Compound  Symmetry  Theory  Result
Sr3In2Ga4  C2/m  r2SCAN  C11 69.2 GPa; C12 22.2 GPa; C13 26.5 GPa; C22 103 GPa; C23 23.8 GPa; C33 79.2 GPa
TlHg2PuBr8  P-1  r2SCAN+rVV10  magnetic moment per atom 0.42 μB per atom